Calculated properties

dihafnium nitride (Hf2N) (Pnnm, orthorhombic), (001) surface, thickness t = 6.4 Å by BEEF-vdW (remark: doubtful: it includes the strain energy of another functional's geometry) → E_surf 2.42 J/m²
bcc tantalum, (001) surface, thickness t = 4.9 Å by HSE06 (remark: doubtful: it includes the strain energy of another functional's geometry) → E_surf 2.65 J/m² [lab value: Ta (Im-3m): mean surface energy 2.5 J/m² (at the melting point)]
Au2 Ga2 Sn1 Sr1 (P-3m1, trigonal), (11-20) surface, thickness t = 4.5 Å by PBEsol → E_surf 0.69 J/m²
Cu1 Mo1 Ti6 (I4/mmm, tetragonal), (100) surface, thickness t = 10.7 Å by EAM (force field) → E_surf 1.46 J/m²
Mo1 Si2 Ta3 (Fmm2, orthorhombic), (110) surface, thickness t = 4.3 Å by vdW-DF3-opt2 (remark: doubtful: it includes the strain energy of another functional's geometry) → E_surf 2.48 J/m²
Cs1 Sb1 Sn1 (P63mc, hexagonal), (11-20) surface, thickness t = 4.5 Å by r²SCAN → E_surf 0.25 J/m²
gallium diiodide (GaI2) (C2, monoclinic), (100) surface, thickness t = 20.6 Å by HSE12s (remark: doubtful: it includes the strain energy of another functional's geometry) → E_surf 0.03 J/m²
chromium aluminum carbide (Cr2AlC) (R3m, rhombohedral), (11-20) surface, thickness t = 8.4 Å by r²SCAN (remark: doubtful) → E_surf 2.10 J/m²
Ti2AlC (R3m), (11-20) surface, 4.5 Å film by HSE06 (remark: doubtful: it includes the strain energy of another functional's geometry) → E_surf 2.65 J/m²
Pb1 Yb1 Zn1 (P63mc, hexagonal), (10-10) surface, thickness t = 12.2 Å by GAM (remark: doubtful: it includes the strain energy of another functional's geometry) → E_surf 0.63 J/m²
As1 Rh1 Zr1 (P-62m, hexagonal), (10-10) surface, thickness t = 22.9 Å by HSE06 (remark: doubtful: it includes the strain energy of another functional's geometry) → E_surf 2.10 J/m²
Bi1 Te1 Y2 (R-3m, rhombohedral), (11-20) surface, thickness t = 4.4 Å by HSE06 (remark: doubtful: it includes the strain energy of another functional's geometry) → E_surf 0.76 J/m²
Pt1 Ta5 W4 (P4/mmm, tetragonal), (110) surface, thickness t = 9.1 Å by HSE06 (remark: doubtful: it includes the strain energy of another functional's geometry) → E_surf 2.95 J/m²
Nb2 Ru5 Ti3 (P4/mmm, tetragonal), (101) surface, thickness t = 6.0 Å by r2SCAN+SOC (remark: doubtful: it includes the strain energy of another functional's geometry) → E_surf 2.92 J/m²
Cu2 Pd5 Ti1 (I4/mmm, tetragonal), (100) surface, thickness t = 7.9 Å by PBEsol → E_surf 1.96 J/m²
Ag2 Be1 S4 Sn1 (I-4, tetragonal), (100) surface, thickness t = 14.1 Å by LDA (remark: doubtful: it includes the strain energy of another functional's geometry) → E_surf 0.91 J/m²